First-principles data

r2SCAN run on ZrNbSb in Pnma, neutral v_Nb, 24-atom cell, from the pure elements finished: formation energy = 1.2 eV